Simulation summary

MACE-MPA-0 (machine-learned potential) predicts that NiCo₂Al (P4/mmm, #123) has a lowest zone-center optical phonon frequency (negative if imaginary) of 134.1 1/cm. r2SCAN+rVV10 gives TlMoOCl₄ (C2, #5) (-0.75% biaxial strain in the (100) plane) a lowest zone-center optical phonon frequency (negative if imaginary) of 37.18 1/cm. HSE predicts that Ti2Ni (I4/mcm) (on the lattice of Hf2Ni) has a lowest zone-center optical phonon frequency (negative if imaginary) of -41.25 1/cm. LDA predicts that tellurium (P3₁21, #152) (+3% shear strain between [0001] and [1-100]) (remark: doubtful: it relaxed to a cell whose proportions differ from the given one's by over 8%) has a lowest zone-center optical phonon frequency (negative if imaginary) of 79.91 1/cm. SG4 predicts that TlRb₂CsCl₆ (R3, #146) has a lowest zone-center optical phonon frequency (negative if imaginary) of 38.00 1/cm, a mean high-frequency relative permittivity of 2.625, a direction-averaged n(0) of 1.620 and a Δn (ne − no) of -0.007. r²SCAN gives Ir₄CaSrGe₄ (Cmmm, #65) a lowest zone-center optical phonon frequency (negative if imaginary) of 77.84 1/cm. GGA-PBEsol predicts that zirconium(IV) nitride (R3̄m, #166) (+0.8% biaxial strain in the (0001) plane) has a lowest zone-center optical phonon frequency (negative if imaginary) of 85.31 1/cm, a directionally averaged lattice thermal conductivity κL at 300 K of 6.426 W/mK, a lattice thermal conductivity perpendicular to the c axis at 300 K of 6.781 W/mK, a c-axis lattice thermal conductivity at 300 K of 5.714 W/mK and an orientation-averaged phonon thermal conductivity at 300 K for isotopically pure material of 6.475 W/mK. optPBE-vdW predicts that Ti3Mo2Pt (P4/mmm) has a lowest zone-center optical phonon frequency (negative if imaginary) of 63.00 1/cm. GGA-PBEsol gives InAgZr₂ (Pmmm, #47) a lowest zone-center optical phonon frequency (negative if imaginary) of 96.01 1/cm, an electron-phonon coupling constant λ of 0.467 and an electronic mean free path at T = 300 K of 4.923 nm. GGA-PBEsol predicts that GaSc₃O (P6₃/mmc, #194) has a lowest zone-center optical phonon frequency (negative if imaginary) of 79.77 1/cm. GGA-PBEsol predicts that B2 RuAl (Pm-3m) (+3% shear strain between [001] and [110]) has a lowest zone-center optical phonon frequency (negative if imaginary) of 302.3 1/cm. r²SCAN gives LaK₂RbBr₆ (R3, #146) (+1% biaxial strain in the (0001) plane) a lowest zone-center optical phonon frequency (negative if imaginary) of 37.19 1/cm, a mean high-frequency relative permittivity of 2.542, a direction-averaged n(0) of 1.595 and a Δn (ne − no) of -0.005. r²SCAN gives In4PAs2Sb (P-42m) a lowest zone-center optical phonon frequency (negative if imaginary) of 50.98 1/cm, a directionally averaged lattice thermal conductivity κL at 300 K of 17.11 W/mK, a lattice thermal conductivity perpendicular to the c axis at 300 K of 16.64 W/mK and an orientation-averaged phonon thermal conductivity at 300 K for isotopically pure material of 17.17 W/mK. PET-MAD-S 1.6 (machine-learned potential) predicts that Ba₂TlKBr₆ (R3, #146) (on the lattice of KTlPb2Br6) has a lowest zone-center optical phonon frequency (negative if imaginary) of 25.78 1/cm. PET-OMat-S (machine-learned potential) predicts that lithium stannate (Cmmm, #65) (+2.4% uniaxial strain along [100]) has a lowest zone-center optical phonon frequency (negative if imaginary) of 201.8 1/cm. GGA-PBEsol predicts that AuMoZr₂ (P4/mmm, #123) has a lowest zone-center optical phonon frequency (negative if imaginary) of 104.4 1/cm, a phonon-limited basal-plane resistivity at 300 K of 29.22 uOhm cm, a phonon resistivity ρph parallel to c at T = 300 K of 21.42 uOhm cm, an electron-phonon coupling constant λ of 0.577 and an electronic mean free path at T = 300 K of 4.725 nm. GGA-PBEsol gives AlPtTi (P6₃/mmc, #194) (+2.4% uniaxial strain along [11-20], other dimensions held) a lowest zone-center optical phonon frequency (negative if imaginary) of 79.59 1/cm. GGA-PBEsol predicts that ZnBeGe₂N₄ (I4̄, #82) (at 3 GPa) has a lowest zone-center optical phonon frequency (negative if imaginary) of 199.7 1/cm, a mean high-frequency relative permittivity of 5.716, a direction-averaged n(0) of 2.391 and a Δn (ne − no) of 0.029. GGA-PBEsol gives L12 InPt₃ (+1.5% uniaxial strain along [111]) a lowest zone-center optical phonon frequency (negative if imaginary) of 98.21 1/cm. r2SCAN+rVV10 predicts that MoZrSe₄ (Pmmn, #59) (on the lattice of ZrMoS4) has a lowest zone-center optical phonon frequency (negative if imaginary) of 26.96 1/cm. rVV10 gives VSnS2Se2 (P-3m1) a lowest zone-center optical phonon frequency (negative if imaginary) of 28.39 1/cm. r²SCAN predicts that Sc₇YSr₄O₁₆ (Pm, #6) (at 8 GPa) has a lowest zone-center optical phonon frequency (negative if imaginary) of 99.59 1/cm, a mean high-frequency relative permittivity of 4.179 and a direction-averaged n(0) of 2.044. GGA-PBEsol gives CuTiZr₂ (P4/mmm, #123) (+2% biaxial strain in the (100) plane) a lowest zone-center optical phonon frequency (negative if imaginary) of 109.3 1/cm. PET-MAD-S 1.6+D3(BJ) (machine-learned potential) predicts that CsRb2YI6 (R3) has a lowest zone-center optical phonon frequency (negative if imaginary) of 25.16 1/cm.